Computed values

In the lab, BaSO4 (baryte, Pnma) shows a formation enthalpy of -1473.2 kJ/mol, or -2.5448 eV/atom.
Task: estimate the GGA-PBEsol result for BaSO4 (Cmcm).
Answer: ΔHf -2.33 eV per atom

Q: What does GGA-PBEsol give for Al6P5As (P-4m2)?
A: The ΔHf is -0.55 eV per atom.

Q: What does AM05 give for MgLuZn (P-62m) (remark: doubtful: it includes the strain energy of another functional's geometry)?
A: The ΔHf is -0.21 eV per atom.

Q: What does GGA-PBEsol give for MgHfPtPd (F-43m)?
A: The ΔHf is -0.86 eV per atom.

Q: What does r²SCAN give for Pb3ZnSn2S6 (C2/m) (remark: doubtful: it includes the strain energy of another functional's geometry)?
A: The ΔHf is -0.57 eV per atom.

Task: estimate the MACE-MPA-0 (machine-learned potential) result for Ti3Ru4Al (Pmmm).
Answer: ΔHf -0.79 eV per atom

Task: estimate the SCAN result for LiTiPdGa (F-43m).
Answer: ΔHf -0.71 eV per atom

Task: estimate the r²SCAN result for In4AlN2As3 (R3m).
Answer: ΔHf -0.18 eV per atom

Q: What does BEEF-vdW give for ordered Cd0.8Hg0.2Se0.4Te0.6 (Imm2)?
A: The ΔHf is -0.43 eV per atom.

Q: What does GGA-PBEsol give for ordered Hg0.4Mg0.6S0.6Te0.4 (R3m)?
A: The ΔHf is -0.74 eV per atom.

Q: What does PET-OMAD-S (machine-learned potential) give for HfW3 (P4/mmm)?
A: The ΔHf is 0.08 eV per atom.

Task: estimate the GGA-PBEsol result for ordered Mg0.5Zn0.5SiSb2 (I-4).
Answer: ΔHf 0.03 eV per atom

Task: estimate the r²SCAN result for Ag4Zn2Ga (Cmmm).
Answer: ΔHf 0.03 eV per atom

Q: What does BEEF-vdW give for ordered In0.6Al0.2Ga0.2Sb (Cm)?
A: The ΔHf is -0.12 eV per atom.

Task: estimate the optB88-vdW result for TiNbMoCu5 (P4/mmm) (remark: doubtful: it includes the strain energy of another functional's geometry).
Answer: ΔHf 0.06 eV per atom

Task: estimate the LDA result for LaAu4 (I4/mmm) (remark: doubtful: it includes the strain energy of another functional's geometry).
Answer: ΔHf -0.53 eV per atom

Task: estimate the HSE result for Sc3Co6CdIn2 (C2/m).
Answer: ΔHf 0.09 eV per atom

Task: estimate the PET-OMat-S (machine-learned potential) result for Li2MgCl4 (Cmmm).
Answer: ΔHf -2.00 eV per atom

Q: What does HSE give for YZrAu2Ge2 (P3m1) (remark: doubtful: it includes the strain energy of another functional's geometry)?
A: The ΔHf is -0.70 eV per atom.

Task: estimate the vdW-DF3-opt1 result for K2AlH5 (P4/mmm).
Answer: ΔHf -0.33 eV per atom

Q: What does SCAN+rVV10 give for ordered Cd0.5Hg0.5Se0.5Te0.5 (P3m1)?
A: The ΔHf is -0.32 eV per atom.

Task: estimate the SevenNet-0 (machine-learned potential) result for MgCd2ZnS4 (R3m).
Answer: ΔHf -0.86 eV per atom

Q: What does r²SCAN give for K2CaI2Br2 (Cm)?
A: The ΔHf is -2.05 eV per atom.

Q: What does r²SCAN give for Hf2TiS5Se (Cm) (remark: doubtful: it includes the strain energy of another functional's geometry)?
A: The ΔHf is -1.68 eV per atom.